DFT results

[SevenNet-0 (machine-learned potential)] AgZn2InS4 [No. 121]: formation energy = -0.61 eV per atom
[DFT-r2SCAN] LiTiWO5 [No. 38] (remark: doubtful: it includes the strain energy of another functional's geometry): formation energy = -2.65 eV per atom